DFT results

With r²SCAN+rVV10//rev-vdW-DF2, we obtain for cyclo[C(C(CH)(CH2))CCHC(CH3)CHCH] adsorbed on Ru(10-15) (remark: the same calculation in rev-vdW-DF2 missed its lab check) a formation energy with CH4(g) and H2(g) as reference states of 7.88 eV.